Computed values

Task: estimate the transition-state theory on ωB97M(2)//PBE0-D3(BJ) with Lindemann falloff result for the gas-phase reaction Al(C2H5)2I → AlH(C2H5)I + C2H4 (remark: the same calculation in ωB97M-V missed its lab check on main-group rates).
Answer: common logarithm of the gas-phase rate coefficient in s⁻¹ at 300 °C, N2 pressure 100 Pa -0.3

Q: What does RPBE give for B substituting for Si at the coincidence interface of tetragonal WSi2(110) with Si-terminated 3C-SiC(111) (one solute atom per 0.71 nm², matched at 4:9 surface cells, rotated by 0.2°, SiC strained by -1.7% and -2.5%) (remark: the same calculation in r2SCAN missed its lab check; an idealized interface, with no sites tried inside the SiC)?
A: The Rice-Wang change in work of separation per solute atom, solute on the WSi2 fracture surface (negative if embrittling) is -0.15 eV.

Task: estimate the PBEsol ΔSCF on HSE06 geometries result for the mean line of the regular Ge atoms inside the Si0.75Ge0.25 in a stack of HfO2/SiO2 on Si0.75Ge0.25(001) strained to Si (remark: one small model of the interface; the alloy is an ordered stand-in).
Answer: Ge 2p XPS chemical shift relative to the free GeH4 molecule (solid referred to the valence band edge of Si0.75Ge0.25, molecule to the vacuum level) -7.61 eV

Q: What does PBE0-D3(BJ) give for the gas-phase reaction Pt(iPr-amd)2 + H2O → Pt(OH)(iPr-amd) + HiPr-amd (iPr-amd: N,N'-diisopropylacetamidinato) (remark: not checked against measurements; the saddle lies below the separated products; the barrier from the reactants' complex may be much higher)?
A: The single-step enthalpy barrier at 298 K from separated reactants is 68.6 kJ mol⁻¹ and the ΔS‡ (298 K, 1 bar), one step, relative to separated reactants is -157 J/(mol K).

Task: estimate the r²SCAN+rVV10 result for Ga0.75Sc0.25N, layered hexagonal, buckling suppressed by constraint, La dopant on 16.7% of cation sites (σ = 0, single SQS configuration, Ga28Sc12La8N48).
Answer: volume/cation 26.41 Å^3 and axial ratio 1.353

Q: What does r²SCAN ΔSCF give for the Hf self-interstitial in monoclinic HfO2 (charge 0, atom: Hf with 6 O at 2.11 to 2.73 Å and 3 Hf at 2.58 to 2.85 Å, part of the defect) (remark: such values missed their lab check, which had only other elements; the frozen core may make Hf's shifts 10 to 20% too large)?
A: The Hf 4f BE shift vs. pristine crystal is -3.20 eV, the initial-state contribution to the Hf 4f core-level shift relative to the perfect crystal is -2.21 eV and the final-state contribution to the Hf 4f core-level shift relative to the perfect crystal is -0.99 eV.

Task: estimate the transition-state theory on optB88-vdW//r²SCAN+rVV10 result for the reaction RuO4 → RuO3* + O* at a full inhibitor layer of hexafluoroacetylacetone (enol) (bound by Hhfac → C5HO2F6* + ½ H2; 2.5 per nm²), less one molecule per cell, on bare Ru(0001) (1.57 nm² cell, gas at 10 Pa) (remark: not checked against measurements; from a constrained structure, not a true saddle; the inhibitors move aside, over an unknown barrier; with estimated vibrations).
Answer: Arrhenius activation energy of the reaction from the adsorbed state at 250 °C 0.49 eV, log10[k(250 °C)/s⁻¹] for the adsorbed precursor state reacting 8.4, log10 kr (reverse reaction, kr in s⁻¹) at 250 °C 4.6 and decadic logarithm of the reaction probability per incident molecule at 250 °C 0.0

Q: What does HSE06 give for S on a lattice site neighboring Sn on a lattice site in Si (total spin moment of 1 μB in the +1 charge state and 0 μB in the 0 charge state) (remark: such barriers missed their lab check, and real ones can be far lower)?
A: The Marcus barrier height for electron trapping at the defect with charge +1 is 0.38 eV.